We ran r2SCAN molecular dynamics on the recoil ejection of SiO3 from the surface of initially bare β-Si3N4(10-10), then modified (2 N replaced by 3 O: 6.0 per nm²) (kick along the outward normal to the group SiO3 as a whole with ligands that it shared with its neighbours, which has 1 Si-O and 3 O-Si bonds to the surface and whose Si lies 2.42 Å below the highest atom, 1.32 nm² cell at 0 K) (remark: not checked against measurements) and found that its kinetic energy left in the outward centre-of-mass motion of SiO once free of the surface, estimated for a recoil of 29.67 eV is 0.40 eV.